Simulation summary

## alpha-Al2O3 (space group R-3c), Cl on O's site next to Si on Al's site, charge -1, spin 1/2, about C1 symmetry, nucleus: O with 3 Al at 1.82 to 1.88 Å and 1 Si at 2.03 Å, 2.03 Å from the atom with the most spin
PBEsol on HSE06 geometries results
isotropic ¹⁷O hyperfine coupling a: -37.2 MHz
axial ¹⁷O hyperfine coupling b (A∥ = a + 2b): -7.76 MHz
quadrupole coupling eQVzz/h of ¹⁷O: -1.91 MHz
net spin on the atom (in its Voronoi cell): 0.057 electrons

## monoclinic Ga$_{2}$O$_{3}$, Zn-vacancy pair ($\mathrm{Zn_{Ga}}$–$\mathrm{V_{O}}$), charge 0, spin 1/2, on the O site with 3 Ga at a mean 1.91 Å and the Ga site with 6 O at a mean 2.00 Å, about C1 symmetry, nucleus: O with 3 Ga at 1.88 to 2.03 Å and 1 Zn at 2.16 Å, 4.27 Å from the atom with the most spin
DD-PBE0 on HSE06 geometries results
remark: this charge is never the stable one
isotropic ¹⁷O hyperfine coupling a: -17.9 MHz
axial ¹⁷O hyperfine coupling b (A∥ = a + 2b): -1.98 MHz
quadrupole coupling eQVzz/h of ¹⁷O: -3.24 MHz
net spin on the atom (in its Voronoi cell): 0.014 electrons

## monoclinic HfO$_{2}$, Ti-O pair ($\mathrm{Ti_{Hf}}$–$\mathrm{O_{i}}$), charge +1, spin 1/2, about C1 symmetry, nucleus: O with 3 Hf at 2.06 to 2.12 Å and 1 O at 2.22 Å, 2.22 Å from the atom with the most spin
PBEsol on HSE06 geometries results
isotropic ¹⁷O hyperfine coupling a: -19.4 MHz
axial ¹⁷O hyperfine coupling b (A∥ = a + 2b): -28.2 MHz
quadrupole coupling eQVzz/h of ¹⁷O: -1.81 MHz
net spin on the atom (in its Voronoi cell): 0.176 electrons

## rutile (TiO$_{2}$), O monovacancy ($\mathrm{V_{O}}$), charge 0, spin 1, about C1 symmetry, nucleus: O with 3 Ti at 1.88 to 1.98 Å, 8.35 Å from the atom with the most spin
PBEsol on HSE06 geometries results
isotropic ¹⁷O hyperfine coupling a: 2.28 MHz
axial ¹⁷O hyperfine coupling b (A∥ = a + 2b): -1.15 MHz
net spin on the atom (in its Voronoi cell): 0.015 electrons

## MgO (space group Fm$\bar{3}$m), Ga-Ga pair ($\mathrm{Ga_{Mg}}$–$\mathrm{Ga_{Mg}}$), charge +1, spin 1/2, about C2v symmetry, nucleus: O with 1 Ga at 2.04 Å and 5 Mg at 2.11 to 2.19 Å, 4.74 Å from the atom with the most spin, mean of 2 alike
DD-PBE0 on HSE06 geometries results
remark: this charge is never the stable one
isotropic ¹⁷O hyperfine coupling a: -8.58 MHz
axial ¹⁷O hyperfine coupling b (A∥ = a + 2b): -0.47 MHz
quadrupole coupling eQVzz/h of ¹⁷O: -2.47 MHz
net spin on the atom (in its Voronoi cell): 0.003 electrons

## HfZrO4 (space group Pc), Si on Hf's site next to a vacancy of O, polar orthorhombic phase, Hf and Zr in alternate (001) planes, charge +1, spin 1/2, on the O site with 2 Hf and 2 Zr at a mean 2.19 Å, about C1 symmetry, nucleus: O with 2 Hf at 2.14 to 2.20 Å and 2 Zr at 2.15 to 2.26 Å, 2.2 Å from the atom with the most spin
HSE06 results
remark: this charge is never the stable one
isotropic ¹⁷O hyperfine coupling a: -10.9 MHz
axial ¹⁷O hyperfine coupling b (A∥ = a + 2b): -3.67 MHz
quadrupole coupling eQVzz/h of ¹⁷O: -1.28 MHz
field-gradient asymmetry η: 0.42
net spin on the atom (in its Voronoi cell): 0.058 electrons
net s spin on the atom (in its PAW sphere): 0.001 electrons

## hexagonal La$_{2}$O$_{3}$ (space group P$\bar{3}$m1), Ti at the La position ($\mathrm{Ti_{La}}$), charge 0, spin 1/2, about Cs symmetry, nucleus: O with 1 Ti at 2.03 Å and 3 La at 2.45 to 2.51 Å, 2.03 Å from the atom with the most spin
PBEsol on HSE06 geometries results
isotropic ¹⁷O hyperfine coupling a: 3.10 MHz
axial ¹⁷O hyperfine coupling b (A∥ = a + 2b): -3.89 MHz
quadrupole coupling eQVzz/h of ¹⁷O: -0.92 MHz
net spin on the atom (in its Voronoi cell): 0.035 electrons

## cubic Y$_{2}$O$_{3}$, Ge-vacancy pair ($\mathrm{Ge_{Y}}$–$\mathrm{V_{O}}$), charge 0, spin 1/2, on the Y site with 6 O at a mean 2.28 Å, about C1 symmetry, nucleus: O with 1 Ge at 1.92 Å and 3 Y at 2.32 to 2.43 Å, 1.92 Å from the atom with the most spin
DD-PBE0 on HSE06 geometries results
remark: this charge is never the stable one
isotropic ¹⁷O hyperfine coupling a: -10.9 MHz
axial ¹⁷O hyperfine coupling b (A∥ = a + 2b): -7.75 MHz
quadrupole coupling eQVzz/h of ¹⁷O: -3.09 MHz
net spin on the atom (in its Voronoi cell): 0.043 electrons